{"formula": "amorphous InGaZnO4 (cooled at 270 K/ps)", "case": "O atom (of a hydroxyl; neighbours Zn at 2.09 Å (which has 4 O), In at 2.28 Å (6 O), In at 2.52 Å (6 O); H at 0.977 Å; 0.98 Å from the defect) at interstitial H (charge +1; as a hydroxyl; nearest metals Zn at 2.4 Å, Zn at 2.6 Å, In at 2.7 Å, Ga at 3.0 Å and In at 3.0 Å)", "xc": "HSE06 ΔSCF on r²SCAN geometries", "remark": "a learned potential made the glass; includes a lasting rearrangement of the glass; without the cell's charged background, about 0.2 eV higher per unit of positive charge", "O 1s core-level binding energy shift relative to the O average in the defect-free film [eV]": 0.84}